Simulation summary

| formula | symmetry | system | theory | remark | result |
|---|---|---|---|---|---|
| CdIn2SiO6 | P-6m2 | - | PBE | - | formation energy per atom -1.50 eV/atom |
| AlWN2 | No. 187 | in the VWN2 lattice | r²SCAN | - | electronic DOS in a window of about ±0.4 eV centered on the Fermi energy 0.337 states/eV per atom |
| MnS | No. 36 | [001] axis strained uniaxially by -1% | SevenNet-0 (machine-learned potential) | doubtful | strain energy 0.268 meV per atom; σ (uniaxial, tension positive) -0.369 GPa |
| Mg4TiN4 | No. 215 | - | PBEsol | - | elastic stiffness coefficient c44 74.16 GPa; Poisson's ratio (Hill) 0.253; longitudinal sound speed in the polycrystalline material 8.932 km/s; shear sound speed (polycrystalline) 5.136 km/s; θ_D from the mean sound velocity 734.8 K |